Q: What does PBE+D3(BJ) give for Al₄Se₃S in P3m1, No. 156 (-1.5% biaxial strain parallel to (0001))?
A: The strain perpendicular to the (0001) plane is 0.787 %.

Task: estimate the PBEsol result for Zr₅Al₂C₃ in R3̄m, No. 166 (-3% biaxial strain parallel to (0001)).
Answer: strain perpendicular to the (0001) plane 1.803 %

Task: estimate the rev-vdW-DF2 result for Sc₂Ge₂Te₅ in P3̄m1, No. 164 (+3% biaxial strain parallel to (0001)).
Answer: strain perpendicular to the (0001) plane -2.176 %

Task: estimate the PBEsol result for β-Si3N4 in P63/m (-1.6% biaxial strain in the (0001) plane).
Answer: strain perpendicular to the (0001) plane 0.749 %

Task: estimate the PBEsol result for SnSi₄C₅ in R3m, No. 160 (+3% biaxial strain parallel to (0001)).
Answer: strain perpendicular to the (0001) plane -0.695 %

Q: What does LDA give for Cr₃Co₃Ir₂ in P6̄m2, No. 187 (-0.8% biaxial strain parallel to (0001))?
A: The strain perpendicular to the (0001) plane is 0.513 %.

Task: estimate the PBE result for CdZn₅O₆ in P3m1, No. 156 (+0.5% biaxial strain parallel to (0001)).
Answer: strain perpendicular to the (0001) plane -0.446 %

Task: estimate the rev-vdW-DF2 result for NiBrI in R3m, No. 160 (+1.5% biaxial strain parallel to (0001)).
Answer: strain perpendicular to the (0001) plane -0.961 %

Task: estimate the PBE+D3(BJ) result for NbMo₂ReS₈ in P6̄m2, No. 187 (-1.5% biaxial strain parallel to (0001)).
Answer: strain perpendicular to the (0001) plane 0.541 %

Task: estimate the PBEsol result for wurtzite GaN (-2% biaxial strain parallel to (0001)).
Answer: strain perpendicular to the (0001) plane 0.971 %

Q: What does PBEsol give for Co₂Ni₃Si₁₀ in R3̄m, No. 166 (-1.6% biaxial strain parallel to (0001))?
A: The strain perpendicular to the (0001) plane is 1.077 %.

Q: What does PBE+D3(BJ) give for HfSnS₂Se₂ in P3m1, No. 156 (-1.5% biaxial strain parallel to (0001))?
A: The strain perpendicular to the (0001) plane is 0.740 %.

Q: What does PBEsol give for BiNiO₃ in R3c, No. 161 (-1% biaxial strain parallel to (0001))?
A: The strain perpendicular to the (0001) plane is 1.144 %.

Task: estimate the rev-vdW-DF2 result for Mo2SSe3 in P3m1 (+2% biaxial strain in the (0001) plane).
Answer: strain perpendicular to the (0001) plane -0.922 %

Task: estimate the PBE+D3(BJ) result for Mo₂SSe₂Te in P3m1, No. 156 (-0.8% biaxial strain parallel to (0001)).
Answer: strain perpendicular to the (0001) plane 0.328 %

Task: estimate the PBE+D3(BJ) result for BiSbSe2Te in R3m (+0.75% biaxial strain in the (0001) plane).
Answer: strain perpendicular to the (0001) plane -0.876 %

Q: What does r²SCAN+rVV10 give for Mo₂SSeTe₂ in P3m1, No. 156 (-1% biaxial strain parallel to (0001))?
A: The strain perpendicular to the (0001) plane is 0.478 %.

Task: estimate the r²SCAN+rVV10 result for beta-H₂CoO₂ (-0.5% biaxial strain parallel to (0001)).
Answer: strain perpendicular to the (0001) plane 0.435 %

Task: estimate the PBEsol result for Al₂PAs in R3m, No. 160 (+4.5% biaxial strain parallel to (0001)).
Answer: strain perpendicular to the (0001) plane -2.272 %

Q: What does PBE+D3(BJ) give for TiSnS₄ in P3̄m1, No. 164 (+0.8% biaxial strain parallel to (0001))?
A: The strain perpendicular to the (0001) plane is -0.520 %.

Q: What does PBE give for Sc₅In₂N₇ in R3̄m, No. 166 (+2.25% biaxial strain parallel to (0001))?
A: The strain perpendicular to the (0001) plane is -1.070 %.

Task: estimate the PBE+D3(BJ) result for Ti₂S₃Se in P3m1, No. 156 (-2.4% biaxial strain parallel to (0001)).
Answer: strain perpendicular to the (0001) plane 1.145 %

Q: What does PBE+D3(BJ) give for tetradymite-type Sb2SeTe2 in R-3m (+3% biaxial strain in the (0001) plane)?
A: The strain perpendicular to the (0001) plane is -3.292 %.

Q: What does PBEsol give for D019 Ti₃Al (-1.5% biaxial strain parallel to (0001))?
A: The strain perpendicular to the (0001) plane is 0.862 %.

Q: What does PBEsol give for Al₄GaN₅ in R3m, No. 160 (+1.6% biaxial strain parallel to (0001))?
A: The strain perpendicular to the (0001) plane is -0.607 %.

Task: estimate the PBE result for CaMn2As2 in P-3m1 (+1% biaxial strain in the (0001) plane).
Answer: strain perpendicular to the (0001) plane -0.524 %

Task: estimate the rVV10 result for GaGe2SbTe5 in P3m1 (-1.5% biaxial strain in the (0001) plane).
Answer: strain perpendicular to the (0001) plane 1.841 %

Q: What does PBEsol give for InGa₂N₃ in P3m1, No. 156 (-2% biaxial strain parallel to (0001))?
A: The strain perpendicular to the (0001) plane is 1.124 %.

Task: estimate the PBE result for C14 Laves phase NbFe₂ in P6₃/mmc, No. 194 (+2% biaxial strain parallel to (0001)).
Answer: strain perpendicular to the (0001) plane -1.334 %

Q: What does r²SCAN give for Zn₈S₅Se₃ in P3m1, No. 156 (+1% biaxial strain parallel to (0001))?
A: The strain perpendicular to the (0001) plane is -0.590 %.

Task: estimate the PBE+D3(BJ) result for Sb₂STe₂ in R3m, No. 160 (+1.5% biaxial strain parallel to (0001)).
Answer: strain perpendicular to the (0001) plane -1.688 %

Task: estimate the PBE+D3(BJ) result for TaWS₄ in P6̄m2, No. 187 (+1% biaxial strain parallel to (0001)).
Answer: strain perpendicular to the (0001) plane -0.217 %